First-principles data

Calculations on the (010) surface of MoAs2 [C2/m] (9.8 Å film) with GAM yield an electron work function of 4.40 eV.